First-principles data

formula	space group	case	theory	remark	overall reaction energy per atom removed [eV]
HfF$_{4}$ bulk phase	C2/c	etch reaction HfF4(s) + CH3CN(g) → HfF4(CH3CN)(g)	rev-vdW-DF2//r2SCAN+rVV10	only r2SCAN+rVV10 has a lab check's verdict	1.23
YF$_{3}$ bulk phase	Pnma	etch reaction YF3(s) + HCl(g) → YF2Cl(g) + HF(g)	RPBE//r2SCAN+rVV10	only r2SCAN+rVV10 has a lab check's verdict	2.67